formula; system; functional; remark; intensity-weighted mean harmonic frequency [cm^-1]
clean Ru(0001); band of the umbrella of CH3 bonded to Ga (2 modes per cell) at the reacting site after the step GaMe3 → GaMe2* + Me*, 1.0 nm² cell; rev-vdW-DF2; "such values missed their lab check in r2SCAN+rVV10; the product may have lower forms"; 1137